TiAl(101)/trigonal SiO2(10-10) interface | r2SCAN+rVV10 with HSE06 band edges (remark: this method failed a lab check: a barrier's change between two metals on one substrate) | electron barrier: 2.44 eV | hole barrier: 5.42 eV
HfO2(001) (tetragonal zirconia type) covered by Au(111) | r2SCAN+rVV10 with HSE06 band edges | electron barrier: 2.15 eV; vs observed: Au on HfO2: Schottky barrier for electrons 3.7 eV (ALD film on (100) Si, internal photoemission)
Cmcm YGe(001) on Pnma SrCO3(100) | r2SCAN+rVV10 with HSE06 band edges (remark: this method failed a lab check: a barrier's change between two metals on one substrate) | electron barrier: 1.22 eV | hole barrier: 5.18 eV
Ag/ZnS(110) Schottky contact | r2SCAN with HSE06 band edges (remark: this method failed a lab check: a barrier's change between two contacts on one III–V crystal; this method failed a lab check: a barrier's change between two nitrides or other such compounds on Si or Ge) | electron barrier: 1.61 eV | hole barrier: 1.75 eV; vs observed: Ag on ZnS: Schottky barrier for electrons 1.65 eV (298 K, vacuum-cleaved surface, photoresponse)
Au(100)/Cu3TaTe4(110) interface, coincidence cell 4 | r2SCAN+rVV10 with HSE06 band edges (remark: this method failed a lab check: a barrier's change between two metals on one substrate) | electron barrier: 0.971 eV | hole barrier: 0.662 eV
Fm-3m Cu(111) on F-43m ZnS(110), fit 3 | r2SCAN+rVV10 with HSE06 band edges (remark: this method failed a lab check: a barrier's change between two metals on one substrate) | electron barrier: 1.38 eV | hole barrier: 2.02 eV; vs observed: Cu on ZnS: Schottky barrier for electrons 1.75 eV (298 K, vacuum-cleaved surface, photoresponse)
Ta4AlC3(0001)/La2Si2O7(011) interface | r2SCAN+rVV10 with HSE06 band edges (remark: this method failed a lab check: a barrier's change between two metals on one substrate) | electron barrier: 2.18 eV | hole barrier: 4.77 eV
P63/mmc Tl(10-10) on P-4m2 Si3Ge(210) [diamond structure (310)] | r2SCAN+rVV10 with HSE06 band edges (remark: this method failed a lab check: a barrier's change between two metals on one substrate) | electron barrier: 0.589 eV | hole barrier: 0.236 eV